Computed values

* w-AlN, substitutional platinum impurity at the aluminum site: DFT-r2SCAN net atomic charge of Pt from Bader analysis, defect charge state -3 -0.64 e
* ZrO2 in P42/nmc, Pt on Zr's site: DFT-r2SCAN (remark: this charge state isn't settled) net atomic charge of Pt from Bader analysis, defect charge state +6 2.13 e